DFT results

Q: What does DFT-r2SCAN give for Ti4TaC5 [No. 87]?
A: The density of states within about 0.2 eV of the Fermi energy is 0.199 states/eV per atom, the Hill shear modulus is 210.6 GPa, the Hill-averaged Young's modulus is 504.8 GPa, the single-crystal elastic constant C11 is 563.9 GPa, the single-crystal elastic constant C12 is 137.0 GPa and the single-crystal elastic constant C13 is 134.8 GPa.